crystal  symmetry  case  functional  lowest optical phonon frequency at Γ (imaginary shown as negative) [cm⁻¹]
InBAs2  P-4m2, no. 115  +1.5% biaxial strain in the (001) plane  r²SCAN  85.45
LiAgS  F-43m, no. 216  -  MACE-MPA-0 (machine-learned potential)  126.4